Simulation summary

ωB97X-D3(BJ) run on gas-phase ligand exchange V(N(CH3)2)4 + AlCl3 → V(N(CH3)2)3Cl + Al(N(CH3)2)Cl2 finished: V-Cl distance (new bond in the first product) = 2.23 Å, V-Cl Mayer bond order (new bond in the first product) = 0.97, Hirshfeld charge on the V in the first product = 0.40 e, Al-N distance (new bond in the second product) = 1.75 Å, Al-N Mayer bond order (new bond in the second product) = 1.25, Hirshfeld charge on the Al in the second product = 0.55 e
r²SCAN+rVV10 run on clean TiN(100), C atom (in C2H5; bonded to 3 H and C) of the adsorbed product of the step AlEt3 → AlEt2* + Et*, areal coverage of 0.86 per square nanometer (remark: the product may have lower forms) finished: shortest bond length C-H = 1.09 Å, longest bond length C-H = 1.11 Å, bond length C-C = 1.52 Å, height above the adsorbate-free surface's top heavy atom = 2.8 Å
r²SCAN run on a-GaZnO (Ga:Zn = 1:2), Zn atom (bonded to 4 O; 3.80 Å from the defect) at an O vacancy (charge 0; the missing O was bonded to 1 Ga and 2 Zn; nearest metals Zn at 1.3 Å, Ga at 1.6 Å, Zn at 1.7 Å, Zn at 3.4 Å and Ga at 3.5 Å) (remark: not checked against measurements; a learned potential made the glass; with the core hole its sign may differ) finished: initial-state Zn 1s binding-energy shift (relative to its element's mean in the defect-free film) = -0.30 eV, initial-state Zn 1s binding-energy shift (relative to the same atom without the defect) = -0.10 eV
r²SCAN+rVV10//rev-vdW-DF2 run on SiH4 adsorbed on Si-terminated Mo3Si(110) precovered with 7.4 Br per nm², 1.35 nm² cell (remark: the same calculation in rev-vdW-DF2 missed its lab check on clean surfaces; it binds differently on the clean surface) finished: change in adsorption energy from the clean surface (positive if weaker) = 1.33 eV
GGA-PBEsol run on w-ZnO with 8.33% Sc and 4.17% compensating vacancies on the cation sublattice, stress-free, single Zn42Sc4O48 special quasirandom structure, collective polarization reversal through the hexagonal-BN-like intermediate finished: spontaneous polarization (half the charge switched along c) = 77.5 μC/cm²
ωB97M-V/C-PCM//B3LYP-D4 run on HCl-mediated In–N bond scission in the InN model cluster InCl2(H2O)-NHIn(OH)2(H2O) in water, 3 extra explicit H2O, [preassociated etchant] = 1 M, via initial coordination of the entering group to the metal (remark: this method missed its lab check; includes the metal's uptake of water; the metal may hold too few waters; forms with a further bridge, which can be much lower, were left out) finished: Gibbs energy of the reactant complex relative to the separated reactants (25 °C) = -100.4 kJ/mol, Gibbs energy of the first transition state relative to the separated reactants (In-Cl forms, 25 °C) = -92.3 kJ/mol, Gibbs energy of the intermediate relative to the separated reactants (with the bond whole and a new group other than water on the metal, 25 °C) = -110.2 kJ/mol, Gibbs energy of the second transition state relative to the separated reactants (In-N breaks and 2 H transfers, 25 °C) = -40.1 kJ/mol, Gibbs energy of the product complex relative to the separated reactants (25 °C) = -125.5 kJ/mol
HSE06 on r²SCAN geometries run on non-crystalline In–Ga–Zn oxide with [In]:[Ga]:[Zn] = 3:1:1, In atom (bonded to 6 O at 2.04 to 2.53 Å), pristine, quenched model 7 (remark: such values missed their lab check, which had only other elements; a learned potential made the glass) finished: quadrupole coupling C_Q of ¹¹⁵In = -360 MHz
r²SCAN+rVV10 run on α-cristobalite SiO2(101) with a single-silanol density of 4.9 nm⁻², band of the O-H stretch of weakly hydrogen-bonded OH bonded to Si (one mode per cell) at the reacting site after the step O-SiMe3* + AlMe2(OiPr) → O-AlMe(OiPr)* + SiMe4 (earlier: SiMe3(NMe2) binds at O-H and loses NMe2 as HNMe2), 1.6 nm² supercell (remark: not checked against measurements; the product may have lower forms) finished: infrared intensity (per cell, field normal to the surface) = 18 km/mol
r²SCAN+rVV10 run on Ge_1 on monolayer WSe2 finished: distance to the nearest Se atom (at its lowest site) = 2.47 Å, height above the clean surface's outermost atom (at its lowest site) = 2.43 Å, Bader charge (at its lowest site) = 0.13 e, magnitude of its Hirshfeld spin moment (at its lowest site) = 1.43 μB
rev-vdW-DF2 with HSE06 band edges run on cubic BAs (F-43m), Pd on B's site, with the pure elements as reservoirs (remark: not checked against measurements) finished: formation energy with Fermi level in mid gap = 2.87 eV, most stable charge with Fermi level in mid gap = 0.00 e
DD-r²SCAN run on wurtzite aluminium nitride (P6_3mc, #186), Sc–Sc defect pair (Sc_{Al}–Sc_{Al}), ground-state structure at each charge state q (remark: its two charges lie on unlike sites or axes; not checked against measurements) finished: transition level above valence band (0/-1) = 5.75 eV, pressure coefficient of the transition level's height above the valence band (0/-1) = 17 meV/GPa, pressure coefficient of the transition level's depth below the conduction band (0/-1) = 27 meV/GPa
rev-vdW-DF2 run on Br substituting for one Ti atom at a depth of 5.1 Å in Si/Ti-terminated TiSi(210), a > c > b finished: height of Br above the clean surface's top atoms = -5.53 Å, displacement of Br from the lattice site = 0.77 Å, distance from Br to the nearest Si = 2.29 Å, distance from Br to the nearest Ti = 2.61 Å, Bader charge of Br = -0.75 e, largest displacement of a host atom = 0.45 Å
r²SCAN run on Li atom dissolved interstitially in amorphous Ru50Zr50, optimized from starting points in the largest free-volume pockets, avg. over sites (remark: not checked against measurements; a learned potential made the glass) finished: solution energy (against bulk Li) = 0.53 eV, solution energy at the easiest hop's saddle (against bulk Li) = 1.41 eV
harmonic transition-state theory on RPBE//rev-vdW-DF2 run on the reaction SiH2Cl2* → SiHCl2* + H* on Si-terminated tetragonal WSi2(112) precovered with 4.0 N(CH3)2 per nm², 1.24 nm² cell (remark: the barrier may be too high, as the path starts above the reactants' lowest state) finished: log10 of the backward rate constant in s⁻¹ (300 °C, per site at unit coverages) = -0.8, log10 of the reaction probability per collision from the gas (300 °C, if the layer doesn't block it) = -23.3
LC-ωPBE run on a Si dangling bond (backed by two Si and one Ge) near the interface of HfO2/SiO2 on Si0.75Ge0.25(001) strained to Si, 0.4 Å into the Si0.75Ge0.25 from interface 1, the upper (001) face of Si0.75Ge0.25 against SiO2, total charge 0, reaction: Si• + HCl → Si-Cl + H (remark: one path at one site in one model; an end point may not be fully relaxed; not checked against measurements) finished: reaction energy from separated reactants to separated products = 0.39 eV
rev-vdW-DF2 run on interstitial nitrogen just below the Ni/Si-terminated (010) surface of NiSi, b < a < c setting, least strongly bound N of an adlayer of 5.2 nm⁻² (3/cell), others kept on the surface, lowest-energy site at 2.15 to 4.3 Å depth finished: largest displacement of a host atom (in the cell, from all its N atoms together) = 0.54 Å, strain energy of the host lattice (in the cell, from all its N atoms together) = 1.66 eV